ATO-type SiO2 at 207 K and 6 bar | PBE-D3(BJ) | energy relative to quartz 8.5 kJ/mol per T